DFT results

* BiSbSeTe2 (P21/m), (010)-plane biaxial strain: +2.4%: SevenNet-0+D3(BJ) (machine-learned potential) (remark: without LO-TO splitting) highest zone-center phonon frequency 166 cm-1
* SnCO4 (I-4), (001)-plane biaxial strain: +1.2%: PBE0@PBE calculated band gap 5.1 eV
* GdYP2 (R-3m): PBEsol density of states within about 0.2 eV of the Fermi level 0.110 states/eV per atom, spin polarisation near the Fermi level 21.78 %, largest spin moment on one atom 6.960 μB
* CoPd (P-6m2), +2.4% strain applied along the [11-20] axis: PET-OMat-S (machine-learned potential) volume 13 Å³/atom
* TiTa (Pm-3m): PBE density of states at the Fermi level 2.098 states/eV per atom, mean Fermi velocity 3.656 10⁵ m/s
* LiCo2S2O2 (Cm), (001)-plane biaxial strain: +2.4%: PBEsol energy relative to the unstrained cell 5.875 meV/atom, mean in-plane stress, positive in tension 3.604 GPa
* MgSnO3 (magnesium metastannate) (Pnma): PBEsol lattice constant a 5.408 Å, lattice constant b 7.741 Å, lattice constant c 5.277 Å, density 5.743 g/cm³, mean distance to the nearest neighbour 2.041 Å
* K4AgAlSn2 (C2/m): PET-OMAD-S (machine-learned potential) bulk modulus 15 GPa